DFT results

- PbMnIn4S8 (lead manganese indium sulfide) [R3m]: r2SCAN total magnetic moment per atom 0.00 Bohr magnetons per atom